Computed values

[r²SCAN] HfNb2O7 (Pa-3, no. 205), at 6 GPa (remark: without LO-TO splitting): top optical phonon = 993 cm⁻¹
[PBEsol] zirconium monogermanide (Cmcm, no. 63) (remark: without LO-TO splitting): top optical phonon = 254 cm⁻¹